First-principles data

1. a-In–Ga–Zn–O with cation ratio In:Ga:Zn = 2:1:2, Zn atom (bonded to 4 O at 1.91 to 2.02 Å) (the highest in coupling of 3 such), melt-quench model no. 6, without defects: LAK on r2SCAN geometries (remark: such values missed their lab check; a learned potential made the glass) QCC C_Q for Zn-67 18.0 MHz
2. amorphous In-Zn oxide (In:Zn = 2:1), Zn atom (bonded to 5 O at 2.00 to 2.20 Å), defect-free, quenched sample 7: r2SCAN with semicore states (remark: such values missed their lab check; a learned potential made the glass) QCC C_Q for Zn-67 -13.0 MHz
3. a-In–Ga–Zn–O with cation ratio In:Ga:Zn = 2:3:1, Zn atom (bonded to 4 O; 3.79 Å from the defect) at an O vacancy holding two H (charge +2; as one H on metal and a hydroxyl; the missing O was bonded to 1 In and 2 Ga; nearest metals Ga at 1.9 Å, In at 2.1 Å, Ga at 2.5 Å, In at 3.1 Å and Ga at 3.5 Å): HSE06 on r2SCAN geometries (remark: such values missed their lab check; a learned potential made the glass) QCC C_Q for Zn-67 26.5 MHz
4. a-In-Zn-O (cation ratio In:Zn = 1:2), Zn atom (bonded to 4 O at 1.91 to 1.97 Å), melt-quench model no. 4, without defects: r2SCAN with semicore states (remark: such values missed their lab check; a learned potential made the glass) QCC C_Q for Zn-67 20.7 MHz
5. amorphous In-Zn oxide (In:Zn = 1:5), Zn atom (bonded to 4 O; 3.87 Å from the defect) (the lower in coupling of 2 such) at interstitial H (charge +1; as a hydroxyl; nearest metals Zn at 2.4 Å, Zn at 2.4 Å, Zn at 2.6 Å, Zn at 2.6 Å and In at 2.7 Å): LAK on r2SCAN geometries (remark: such values missed their lab check; a learned potential made the glass; the sign means little, as η is near 1) QCC C_Q for Zn-67 23.2 MHz
6. a-In–Ga–Zn–O with cation ratio In:Ga:Zn = 2:1:3, Zn atom (bonded to 5 O at 1.95 to 2.43 Å), melt-quench model no. 7, without defects: LAK on r2SCAN geometries (remark: such values missed their lab check; a learned potential made the glass) QCC C_Q for Zn-67 -30.0 MHz
7. a-Ga-Zn-O (cation ratio Ga:Zn = 2:1), Zn atom (bonded to 3 O; to 4 O without the defect; 2.69 Å from the defect) at an O vacancy (charge 0; the missing O was bonded to 2 Ga and 1 Zn; nearest metals Ga at 1.2 Å, Ga at 1.5 Å, Zn at 2.7 Å, Ga at 3.5 Å and Zn at 3.6 Å): LAK on r2SCAN geometries (remark: such values missed their lab check; a learned potential made the glass; includes a lasting rearrangement of the glass) QCC C_Q for Zn-67 50.5 MHz
8. a-Ga-Zn-O (cation ratio Ga:Zn = 1:2), Zn atom (bonded to 4 O; 3.65 Å from the defect) at an O vacancy (charge +2; the missing O was bonded to 4 Zn; nearest metals Zn at 2.2 Å, Zn at 2.6 Å, Zn at 2.8 Å, Ga at 3.1 Å and Zn at 3.3 Å): HSE06 on r2SCAN geometries (remark: such values missed their lab check; a learned potential made the glass; includes a lasting rearrangement of the glass) QCC C_Q for Zn-67 25.7 MHz
9. a-In-Zn-O (cation ratio In:Zn = 1:1), Zn atom (bonded to 4 O; 3.44 Å from the defect) at interstitial H (charge -1; as a hydroxyl; nearest metals Zn at 2.5 Å, Zn at 2.6 Å, Zn at 2.7 Å, In at 2.9 Å and Zn at 3.2 Å): HSE06 on r2SCAN geometries (remark: such values missed their lab check; a learned potential made the glass; it may ionize in a larger cell; metals trap two of the electrons, and in HSE06 such forms are almost never as stable as charge +1) QCC C_Q for Zn-67 14.3 MHz
10. a-In–Ga–Zn–O with cation ratio In:Ga:Zn = 1:2:1, Zn atom (bonded to 4 O and 1 H; to 4 O without the defect; 1.94 Å from the defect) at an O vacancy with one H 3.9 Å away (charge -1; as H on metal; the missing O was bonded to 1 In and 2 Ga; the metals nearest to the vacant site are In at 1.4 Å, Ga at 1.7 Å, Zn at 2.2 Å, Ga at 2.8 Å and Zn at 3.6 Å): HSE06 on r2SCAN geometries (remark: such values missed their lab check; a learned potential made the glass; metals trap two of the electrons, and in HSE06 such forms are almost never as stable as charge +1) QCC C_Q for Zn-67 -5.8 MHz
11. amorphous Ga-Zn oxide (Ga:Zn = 1:5), Zn atom (bonded to 4 O; 3.53 Å from the defect) at interstitial H (charge -1; as H on metal; nearest metals Zn at 1.6 Å, Zn at 1.7 Å, Zn at 2.4 Å, Zn at 2.4 Å and Zn at 3.0 Å): r2SCAN (remark: such values missed their lab check; a learned potential made the glass; usually not the lowest form at this charge) QCC C_Q for Zn-67 12.7 MHz, EFG asymmetry parameter η 0.48
12. a-In–Ga–Zn–O with cation ratio In:Ga:Zn = 1:3:6, Zn atom (bonded to 4 O; 3.13 Å from the defect) at interstitial H (charge -1; as a hydroxyl; nearest metals Zn at 2.4 Å, Zn at 2.4 Å, Ga at 2.6 Å, In at 2.7 Å and Ga at 3.0 Å): HSE06 on r2SCAN geometries (remark: such values missed their lab check; a learned potential made the glass; metals trap two of the electrons, and in HSE06 such forms are almost never as stable as charge +1; includes a lasting rearrangement of the glass) QCC C_Q for Zn-67 18.1 MHz
13. a-In-Zn-O (cation ratio In:Zn = 1:3), Zn atom (bonded to 4 O; 2.98 Å from the defect) at an O vacancy (charge 0; the missing O was bonded to 2 In and 2 Zn; nearest metals In at 1.5 Å, In at 2.0 Å, Zn at 2.5 Å, Zn at 2.9 Å and Zn at 3.0 Å): HSE06 on r2SCAN geometries (remark: such values missed their lab check; a learned potential made the glass; includes a lasting rearrangement of the glass) QCC C_Q for Zn-67 25.2 MHz
14. a-In–Ga–Zn–O with cation ratio In:Ga:Zn = 1:4:1, Zn atom (neighbours O at 1.93, 1.98 and 2.00 Å; H at 1.70 Å; nearest metal Ga at 2.98 Å; 1.7 Å from the defect) at an O vacancy holding one H (charge -1; as H on metal; the missing O was bonded to 2 Ga and 1 Zn; nearest metals Ga at 1.3 Å, Ga at 1.7 Å, Zn at 2.1 Å, Ga at 3.0 Å and Ga at 3.5 Å): r2SCAN (remark: such values missed their lab check; a learned potential made the glass; metals trap two of the electrons, and in HSE06 such forms are almost never as stable as charge +1) QCC C_Q for Zn-67 -13.9 MHz, EFG asymmetry parameter η 0.73
15. a-Ga-Zn-O (cation ratio Ga:Zn = 5:1), Zn atom (bonded to 3 O; to 4 O without the defect; 2.64 Å from the defect) at an O vacancy holding one H (charge +1; as H on metal; the missing O was bonded to 2 Ga and 1 Zn; nearest metals Ga at 2.0 Å, Ga at 2.0 Å, Zn at 2.6 Å, Ga at 3.1 Å and Ga at 3.3 Å): HSE06 on r2SCAN geometries (remark: such values missed their lab check; a learned potential made the glass) QCC C_Q for Zn-67 43.5 MHz
16. amorphous InGaZnO4, Zn atom (bonded to 4 O; 3.40 Å from the defect) at interstitial H (charge +1; as a hydroxyl; nearest metals Ga at 2.6 Å, In at 2.7 Å, In at 2.7 Å, Ga at 3.0 Å and Zn at 3.4 Å): LAK on r2SCAN geometries (remark: such values missed their lab check; a learned potential made the glass; includes a lasting rearrangement of the glass) QCC C_Q for Zn-67 27.9 MHz
17. amorphous In-Ga-Zn oxide (In:Ga:Zn = 3:2:1), Zn atom (bonded to 4 O and 1 H; to 4 O without the defect; 2.00 Å from the defect) at interstitial H (charge -1; as H on metal; nearest metals In at 1.8 Å, Ga at 2.0 Å, Zn at 2.0 Å, Ga at 2.8 Å and Ga at 3.1 Å): LAK on r2SCAN geometries (remark: such values missed their lab check; a learned potential made the glass; usually not the lowest form at this charge) QCC C_Q for Zn-67 -13.3 MHz
18. a-In–Ga–Zn–O with cation ratio In:Ga:Zn = 1:1:4, Zn atom (bonded to 4 O; 3.88 Å from the defect) at interstitial H (charge +1; as a hydroxyl; nearest metals Zn at 2.4 Å, Ga at 2.4 Å, Zn at 2.6 Å, In at 2.7 Å and Ga at 2.8 Å): LAK on r2SCAN geometries (remark: such values missed their lab check; a learned potential made the glass; includes a lasting rearrangement of the glass) QCC C_Q for Zn-67 -17.1 MHz
19. amorphous In-Ga-Zn oxide (In:Ga:Zn = 1:1:2), Zn atom (bonded to 4 O at 1.92 to 2.10 Å), defect-free, quenched sample 7: LAK on r2SCAN geometries (remark: such values missed their lab check; a learned potential made the glass) QCC C_Q for Zn-67 19.7 MHz
20. a-Ga-Zn-O (cation ratio Ga:Zn = 1:1), Zn atom (bonded to 4 O at 1.94 to 2.05 Å), melt-quench model no. 8, without defects: r2SCAN with semicore states (remark: such values missed their lab check; a learned potential made the glass) QCC C_Q for Zn-67 19.6 MHz
21. a-In–Ga–Zn–O with cation ratio In:Ga:Zn = 10:1:1, Zn atom (bonded to 4 O at 1.86 to 2.18 Å), melt-quench model no. 7, without defects: LAK on r2SCAN geometries (remark: such values missed their lab check; a learned potential made the glass) QCC C_Q for Zn-67 50.2 MHz
22. a-In–Ga–Zn–O with cation ratio In:Ga:Zn = 5:1:6, Zn atom (bonded to 4 O at 1.92 to 1.99 Å), melt-quench model no. 5, without defects: LAK on r2SCAN geometries (remark: such values missed their lab check; a learned potential made the glass) QCC C_Q for Zn-67 20.9 MHz